DFT results

According to RPBE on rescaled r2SCAN geometries, cleavage along a (111) plane doped with Cu at Rh sites in Rh (Fm-3m, No. 225) (Cu areal density 4.0 nm⁻², i.e. 1 per 4 in-plane primitive cells, uncharged cell, interlayer spacing 2.19 Å at the cut) (remark: not checked against measurements; may be of another magnetic state) has a change in unrelaxed cleavage energy per Cu atom with respect to the pristine crystal of -0.32 eV, a rigid-block cohesive strength estimated at the separation of maximum traction in r2SCAN of 27.6 GPa and an estimated change in peak cohesive stress (σ_max − σ_max,pure)/σ_max,pure at the r2SCAN peak-traction opening of -7.3 %.